Computed values

With the RPA on formation and cohesion (on PBEsol's orbitals), we obtain for Cu3AlS4 (P-43m) a RPA cohesive energy of 3.54 eV atom⁻¹ and an energy of formation from the elements within the RPA of -0.59 eV atom⁻¹. Calculations on CaCo2Si2 (I4/mmm) with the RPA on formation and cohesion (on PBEsol's orbitals) yield a RPA cohesive energy of 4.29 eV atom⁻¹. Calculations on NaLi5B2N4 (Cmcm) with the RPA on formation and cohesion (on PBEsol's orbitals) yield a RPA cohesive energy of 4.06 eV atom⁻¹ and an energy of formation from the elements within the RPA of -0.84 eV atom⁻¹. Calculations on YPdAs (P-62m) with the RPA on formation and cohesion (on PBEsol's orbitals) yield a RPA cohesive energy of 4.75 eV atom⁻¹. Calculations on BaHg2Sn2 (P4/nmm) with the RPA on formation and cohesion (on PBEsol's orbitals) yield a RPA cohesive energy of 2.18 eV atom⁻¹. With the RPA on formation and cohesion (on PBEsol's orbitals), we obtain for ZrPd3 (R-3m) a RPA cohesive energy of 5.02 eV atom⁻¹. With the RPA on formation and cohesion (on PBEsol's orbitals), we obtain for BaSiN2 (Cmce) a RPA cohesive energy of 5.20 eV atom⁻¹ and an energy of formation from the elements within the RPA of -1.26 eV atom⁻¹. With the RPA on formation and cohesion (on PBEsol's orbitals), we obtain for tetragonal BaZn2As2 a RPA cohesive energy of 2.69 eV atom⁻¹. With the RPA on formation and cohesion (on PBEsol's orbitals), we obtain for tricalcium dinitride (C2/m) a RPA cohesive energy of 3.61 eV atom⁻¹ and an energy of formation from the elements within the RPA of -0.77 eV atom⁻¹. As measured, Ca3N2 (Ia-3) has a formation enthalpy of -431 kJ/mol (single crystal, 298 K). With the RPA on formation and cohesion (on PBEsol's orbitals), we obtain for Ti2MoGe6 (C222) a RPA cohesive energy of 4.47 eV atom⁻¹. With the RPA on formation and cohesion (on PBEsol's orbitals), we obtain for Li5In (C2/m) a RPA cohesive energy of 1.80 eV atom⁻¹. Calculations on Zn2SnS4 (I-42m) with the RPA on formation and cohesion (on PBEsol's orbitals) yield a RPA cohesive energy of 3.03 eV atom⁻¹. With the RPA on formation and cohesion (on PBEsol's orbitals), we obtain for calcite-type ScBO3 (R-3c) a RPA cohesive energy of 6.52 eV atom⁻¹ and an energy of formation from the elements within the RPA of -3.25 eV atom⁻¹. Calculations on Li7Sn2 (P-3m1) with the RPA on formation and cohesion (on PBEsol's orbitals) yield a RPA cohesive energy of 2.24 eV atom⁻¹. With the RPA on formation and cohesion (on PBEsol's orbitals), we obtain for BT2 (C2) a RPA cohesive energy of 6.09 eV atom⁻¹. With the RPA on formation and cohesion (on PBEsol's orbitals), we obtain for BaSn (Cmcm) a RPA cohesive energy of 3.23 eV atom⁻¹. Calculations on Pd2Zn (Pnma) with the RPA on formation and cohesion (on PBEsol's orbitals) yield a RPA cohesive energy of 3.22 eV atom⁻¹ and an energy of formation from the elements within the RPA of -0.51 eV atom⁻¹. With the RPA on formation and cohesion (on PBEsol's orbitals), we obtain for LiCuAu2 (P4/mmm) a RPA cohesive energy of 3.08 eV atom⁻¹ and an energy of formation from the elements within the RPA of -0.30 eV atom⁻¹. With the RPA on formation and cohesion (on PBEsol's orbitals), we obtain for LiScZrO4 (Pmc2_1) a RPA cohesive energy of 6.32 eV atom⁻¹. With the RPA on formation and cohesion (on PBEsol's orbitals), we obtain for cubic KClO4 (F-43m) a RPA cohesive energy of 2.47 eV atom⁻¹ and an energy of formation from the elements within the RPA of -0.56 eV atom⁻¹. Experiment gives KClO4 (orthorhombic, Pnma) a formation enthalpy of -433.5 kJ/mol (298 K). With the RPA on formation and cohesion (on PBEsol's orbitals), we obtain for KSnP (P6_3mc) a RPA cohesive energy of 2.88 eV atom⁻¹. Calculations on CsSrAs (P4/nmm) with the RPA on formation and cohesion (on PBEsol's orbitals) yield a RPA cohesive energy of 2.61 eV atom⁻¹ and an energy of formation from the elements within the RPA of -0.95 eV atom⁻¹. Calculations on RhBe5 (F-43m) with the RPA on formation and cohesion (on PBEsol's orbitals) yield a RPA cohesive energy of 3.94 eV atom⁻¹ and an energy of formation from the elements within the RPA of -0.38 eV atom⁻¹. Calculations on SrAuP (P6_3/mmc) with the RPA on formation and cohesion (on PBEsol's orbitals) yield a RPA cohesive energy of 3.66 eV atom⁻¹ and an energy of formation from the elements within the RPA of -0.96 eV atom⁻¹. With the RPA on formation and cohesion (on PBEsol's orbitals), we obtain for Mg3Ru5PdSn3 (I-4m2) a RPA cohesive energy of 4.39 eV atom⁻¹. Calculations on Pd2CuSn (Fm-3m) with the RPA on formation and cohesion (on PBEsol's orbitals) yield a RPA cohesive energy of 3.83 eV atom⁻¹. Calculations on Ba2SrV2O8 (R3m) with the RPA on formation and cohesion (on PBEsol's orbitals) yield a RPA cohesive energy of 5.64 eV atom⁻¹ and an energy of formation from the elements within the RPA of -3.00 eV atom⁻¹. Calculations on BaZnSn (P63/mmc) with the RPA on formation and cohesion (on PBEsol's orbitals) yield a RPA cohesive energy of 2.60 eV atom⁻¹. With the RPA on formation and cohesion (on PBEsol's orbitals), we obtain for clinopyroxene magnesium metagermanate (C2/c) a RPA cohesive energy of 4.83 eV atom⁻¹ and an energy of formation from the elements within the RPA of -2.38 eV atom⁻¹. In the lab, MgGeO3 (phase not stated) shows a formation enthalpy of -1208.3 kJ/mol, or -2.5046 eV/atom (298 K). With the RPA on formation and cohesion (on PBEsol's orbitals), we obtain for OsAl3 (P6_3/mmc) a RPA cohesive energy of 4.88 eV atom⁻¹ and an energy of formation from the elements within the RPA of -0.46 eV atom⁻¹. With the RPA on formation and cohesion (on PBEsol's orbitals), we obtain for LiGaGe (P6_3mc) a RPA cohesive energy of 2.90 eV atom⁻¹ and an energy of formation from the elements within the RPA of -0.30 eV atom⁻¹. With the RPA on formation and cohesion (on PBE's orbitals), we obtain for ScZrN2 (I4_1/amd) a RPA cohesive energy of 6.76 eV atom⁻¹ and an energy of formation from the elements within the RPA of -1.97 eV atom⁻¹.